Simulation summary

Ti6CSb2 (P-62m, no. 189), substitutional chlorine impurity at the carbon site (Cl_C), 1 in every 6 substituted | r²SCAN+D3(BJ) | ΔE_sub 0.8 eV
intermetallic Pd2NiSn4 (R-3m, no. 166), substitutional gallium impurity at the tin site (Ga_Sn) (7-fold site), 1 in every 16 substituted | PET-OMAD-S (machine-learned potential) | ΔE_sub -0.1 eV
Ti3VC2 (titanium vanadium carbide) (P63/mmc, no. 194), substitutional tungsten impurity at the vanadium site (W_V), 1 in every 8 substituted | DFT-PBEsol | ΔE_sub -0.1 eV
Ni6PtGe4 (P3m1), Sb substituting for Ge (site 1 of 4), 1 in 12 | DFT-r2SCAN | ΔE_sub -0.2 eV
intermetallic TaW7 (P-4m2, no. 115), substitutional niobium impurity at the tantalum site (Nb_Ta), 1 in every 4 substituted | r²SCAN+SOC (remark: doubtful: it includes the strain energy of another functional's geometry) | ΔE_sub 0.2 eV
C54 TiSi2 (Fddd, no. 70), substitutional rhenium impurity at the silicon site (Re_Si), 1 in every 24 substituted | DFT-HSE06 | ΔE_sub 1.6 eV
In2CuPSe2 (I-4m2, no. 119), substitutional zinc impurity at the copper site (Zn_Cu), 1 in every 5 substituted | r²SCAN+D3(BJ) | ΔE_sub 0.0 eV
HgSe (mercury selenide) (P42/mnm, no. 136), substitutional indium impurity at the mercury site (In_Hg), 1 in every 16 substituted | DFT (LDA) (remark: doubtful: it includes the strain energy of another functional's geometry) | ΔE_sub -0.2 eV
YbMgSn (P31m), In substituting for Sn (next to 3 Mg and 6 Yb), 1 in 9 | DFT-PBEsol | ΔE_sub 0.7 eV
Pt2V2SSe7 (Pm, no. 6), substitutional iodine impurity at the selenium site (I_Se) (site 2 of 7), 1 in every 14 substituted | BEEF-vdW (remark: doubtful: it includes the strain energy of another functional's geometry) | ΔE_sub 0.0 eV
intermetallic Ta4Ir (I4/m, no. 87), substitutional copper impurity at the iridium site (Cu_Ir), 1 in every 5 substituted | PET-OMat-S (machine-learned potential) | ΔE_sub 2.0 eV
tetradymite-type Sb2SeTe2 (R-3m, no. 166), substitutional silver impurity at the antimony site (Ag_Sb), 1 in every 14 substituted | PET-MAD-S 1.6+D3(BJ) (machine-learned potential) | ΔE_sub 0.4 eV
Hf8CN4 (R-3m), S substituting for N (site 2 of 2), 1 in 8 | DFT-HSE06 | ΔE_sub 2.0 eV
ScGaAl4N6 (scandium gallium aluminum nitride) (P3m1, no. 156), substitutional phosphorus impurity at the nitrogen site (P_N) (site 2 of 6), 1 in every 24 substituted | DFT-HSE06 (remark: doubtful: it includes the strain energy of another functional's geometry) | ΔE_sub 4.1 eV
GeSiO4 (I-4, no. 82), substitutional tin impurity at the germanium site (Sn_Ge), 1 in every 5 substituted | DFT-r2SCAN | ΔE_sub 1.0 eV
intermetallic FeCo2Ga (Fm-3m, no. 225), substitutional rhenium impurity at the gallium site (Re_Ga), 1 in every 8 substituted | optPBE-vdW (remark: doubtful: it includes the strain energy of another functional's geometry) | ΔE_sub 1.7 eV
chalcopyrite MgGeAs2, substitutional gallium impurity at the germanium site (Ga_Ge), 1 in every 8 substituted | DFT-PBEsol | ΔE_sub 0.2 eV
γ-Nb4N3 (I4/mmm, no. 139), substitutional tungsten impurity at the niobium site (W_Nb) (5-fold site), 1 in every 20 substituted | r²SCAN+SOC (remark: doubtful: it includes the strain energy of another functional's geometry) | ΔE_sub 2.0 eV
HgKC2N2I (Cmcm, no. 63), substitutional aluminum impurity at the mercury site (Al_Hg), 1 in every 6 substituted | DFT (LDA) (remark: doubtful: it includes the strain energy of another functional's geometry) | ΔE_sub -0.4 eV
NbW3S7Se (P3m1), Bi substituting for Se, 1 in 4 | rev-vdW-DF2 | ΔE_sub 1.0 eV
CaPd12 (P6/mmm), Ni substituting for Pd (10-fold site), 1 in 36 | PET-OMat-S (machine-learned potential) | ΔE_sub 0.0 eV
Cu2ZnGeTe4 (I-4), Sc substituting for Zn, 1 in 4 | r²SCAN+rVV10 (remark: doubtful: it includes the strain energy of another functional's geometry) | ΔE_sub -0.9 eV
CsZn4As3 (cesium zinc arsenide) (P4/mmm, no. 123), substitutional rubidium impurity at the cesium site (Rb_Cs), 1 in every 4 substituted | DFT-PBEsol | ΔE_sub 0.1 eV
Ni4La2SbAs3 (P-4m2, no. 115), substitutional silicon impurity at the antimony site (Si_Sb), 1 in every 4 substituted | r²SCAN+SOC (remark: doubtful: it includes the strain energy of another functional's geometry) | ΔE_sub -0.6 eV
Ca2RhPt3Si4 (calcium rhodium platinum silicide) (C222, no. 21), substitutional hafnium impurity at the calcium site (Hf_Ca), 1 in every 6 substituted | DFT-PBEsol | ΔE_sub 0.7 eV
Ga3In5Se5S3 (P3m1, no. 156), substitutional phosphorus impurity at the sulfur site (P_S) (site 1 of 3), 1 in every 9 substituted | r²SCAN+D3(BJ) | ΔE_sub 1.6 eV
Sc3ZrO6 (scandium zirconium oxide) (P21/m, no. 11), substitutional nitrogen impurity at the oxygen site (N_O) (site 2 of 6), 1 in every 24 substituted | DFT-r2SCAN | ΔE_sub 2.9 eV
Mn3B2O6 (Pnnm), S substituting for O (site 1 of 2), 1 in 24 | DFT-HSE06 (remark: not the ground state) | ΔE_sub 3.8 eV
stannite SnZnAg2Te4, substitutional copper impurity at the zinc site (Cu_Zn), 1 in every 4 substituted | DFT (LDA) (remark: doubtful: it includes the strain energy of another functional's geometry) | ΔE_sub 0.7 eV
CaRuCoSi2 (calcium ruthenium cobalt silicide) (I-4m2, no. 119), substitutional nickel impurity at the cobalt site (Ni_Co), 1 in every 5 substituted | DFT-r2SCAN | ΔE_sub -0.5 eV
Sr2CrN3 (P-1), La substituting for Sr (site 1 of 2), 1 in 12 | DFT-HSE06 (remark: doubtful: it includes the strain energy of another functional's geometry) | ΔE_sub -0.4 eV
SrNb5O8 (strontium niobium oxide) (P4/m, no. 83), substitutional zirconium impurity at the niobium site (Zr_Nb) (4-fold site), 1 in every 10 substituted | DFT-HSE06 | ΔE_sub 0.4 eV